First-principles data

Task: estimate the detailed balance with unit sticking on optB88-vdW//rev-vdW-DF2 result for TiCl3 adsorbed on Si/Ti-terminated Ti5Si3(0001) (remark: the same calculation in rev-vdW-DF2 missed its lab check on binding energies; the program warned about an electronic state).
Answer: lg(k$_{des}$/s⁻¹) at T = 200 °C -26.5, lg(k$_{des}$/s⁻¹) at T = 300 °C -18.8 and lg(k$_{des}$/s⁻¹) at T = 400 °C -13.4

Task: estimate the detailed balance with unit sticking on r2SCAN+rVV10//rev-vdW-DF2 result for Ni(Me-amd)2 adsorbed on Al-terminated Ni2Al3(10-11) (Me-amd: N,N'-dimethylacetamidinate) (remark: the same calculation in rev-vdW-DF2 missed its lab check on binding energies; some starts fell apart, so it may be short-lived).
Answer: lg(k$_{des}$/s⁻¹) at T = 200 °C -37.6, lg(k$_{des}$/s⁻¹) at T = 300 °C -27.3 and lg(k$_{des}$/s⁻¹) at T = 400 °C -20.0

Task: estimate the detailed balance with unit sticking on r2SCAN+rVV10//rev-vdW-DF2 result for CH$_3$Cl* on Hf/N-terminated HfN(100) (remark: the same calculation in rev-vdW-DF2 missed its lab check on binding energies).
Answer: lg(k$_{des}$/s⁻¹) at T = 200 °C 8.1, lg(k$_{des}$/s⁻¹) at T = 300 °C 9.2 and lg(k$_{des}$/s⁻¹) at T = 400 °C 10.0

Q: What does detailed balance with unit sticking on r2SCAN+rVV10//rev-vdW-DF2 give for CH$_3$CHNCH$_3$ adsorbed on θ-CuAl$_2$(101) (Al/Cu-terminated) (remark: the same calculation in rev-vdW-DF2 missed its lab check on binding energies)?
A: The lg(k$_{des}$/s⁻¹) at T = 200 °C is 3.0, the lg(k$_{des}$/s⁻¹) at T = 300 °C is 5.6 and the lg(k$_{des}$/s⁻¹) at T = 400 °C is 7.5.

Task: estimate the detailed balance with unit sticking on rev-vdW-DF2 result for Si-terminated HfSi(210) (lattice constants b < c < a) with adsorbed CO (remark: this method missed its lab check on binding energies).
Answer: lg(k$_{des}$/s⁻¹) at T = 200 °C 1.8, lg(k$_{des}$/s⁻¹) at T = 300 °C 4.3 and lg(k$_{des}$/s⁻¹) at T = 400 °C 6.0

Task: estimate the detailed balance with unit sticking on r2SCAN+rVV10//rev-vdW-DF2 result for Al(C$_2$H$_5$)$_3$ adsorbed on Al/Cu-terminated η2-CuAl(001) (axes b < c < a) (remark: the same calculation in rev-vdW-DF2 missed its lab check on binding energies; some starts fell apart, so it may be short-lived).
Answer: lg(k$_{des}$/s⁻¹) at T = 200 °C 0.7, lg(k$_{des}$/s⁻¹) at T = 300 °C 3.8 and lg(k$_{des}$/s⁻¹) at T = 400 °C 5.9

Task: estimate the detailed balance with unit sticking on RPBE//rev-vdW-DF2 result for adsorbed Al(CH$_3$CH(CH$_2$)CH$_3$)F$_2$ on the mixed Al–Ru-terminated (110) facet of RuAl (remark: the same calculation in rev-vdW-DF2 missed its lab check on binding energies).
Answer: lg(k$_{des}$/s⁻¹) at T = 200 °C 11.2, lg(k$_{des}$/s⁻¹) at T = 300 °C 12.3 and lg(k$_{des}$/s⁻¹) at T = 400 °C 13.1

Q: What does detailed balance with unit sticking on optB88-vdW//rev-vdW-DF2 give for Zn(C2H5)(acac) adsorbed on Pt(111) (acac: acetylacetonate) (remark: the same calculation in rev-vdW-DF2 missed its lab check on binding energies; a bond is so stretched that an adsorbate may be little more than its pieces; a pose with a barely broken bond is lower; some starts fell apart, so it may be short-lived)?
A: The lg(k$_{des}$/s⁻¹) at T = 200 °C is -5.9, the lg(k$_{des}$/s⁻¹) at T = 300 °C is -1.4 and the lg(k$_{des}$/s⁻¹) at T = 400 °C is 1.8.